First-principles data

With r2SCAN, we obtain for Ac4CuAg3O4SeS3 (Cm) a formation enthalpy of -2.24 eV/atom. With WC, we obtain for ScVO4 (Cmcm) (remark: doubtful: it includes the strain energy of another functional's geometry) a formation enthalpy of -2.90 eV/atom. With r2SCAN, we obtain for SiGe3C4 (Cm) a formation enthalpy of 0.15 eV/atom. With r2SCAN, we obtain for In8As2PSb5 (Cm) a formation enthalpy of -0.27 eV/atom. With HSE06, we obtain for AlVO4 (Fd-3m) a formation enthalpy of -2.58 eV/atom. Calculations on Zr4Ta2NbVGe4 (C2/m) with PBEsol yield a formation enthalpy of -0.72 eV/atom. With PET-OMAD-S (machine-learned potential), we obtain for Y2NbVSe8 (I-4) a formation enthalpy of -0.96 eV/atom. With LDA, we obtain for monoclinic CoGe (C2/m) (remark: doubtful: it includes the strain energy of another functional's geometry) a formation enthalpy of -0.33 eV/atom.